First-principles data

## RhAl/Hf0.5Zr0.5O2/RhAl capacitor (polar Pca2_1 (001) film, (110) electrodes, short-circuited), 8 cation planes thick, ordered alloy, CsCl-type RhAl strained to fit the film, abrupt single-domain model, polarization counted from cubic fluorite, polarized from bottom to top, with one O moved from the film's outermost layer into the electrode at the top interface, one per 79 Å², neutral cell
r²SCAN+rVV10 results
remark: not checked against measurements; an electrode reconstructed; the defect is spread over several sites
distance from the moved O to the nearest O (after relaxation): 2.98 Å
distance from the moved O to the nearest Al (after relaxation): 1.82 Å